With r2SCAN+rVV10, we obtain for the reaction [CHO2]* + Mo(CO)6 → [CHO2]Mo(CO)5* + CO at a full inhibitor layer of HCOOH (bound by HCOOH + NH2* → CHO2* + NH3; 4.3 per nm²) on amorphous Si3N4, surface groups: 4.3 NH2/nm² + 4.3 NH/nm² (1.16 nm² cell) (remark: not checked against measurements; its edge-sharing tetrahedra may be unusually reactive; one patch of a glass that a learned potential made; the separated products may be too high; the slab has a lower form) a reaction energy (from the separated reactants to the separated products) of 0.50 eV. Calculations on N at a Σ = 19 (116)[1-10] symmetric tilt GB in body-centred cubic Mo (one solute atom per 0.61 nm²) with r²SCAN (remark: this method missed its lab check) yield a segregation energy from an interstitial site in bulk Mo (negative if bound) (most stable site) of -2.09 eV.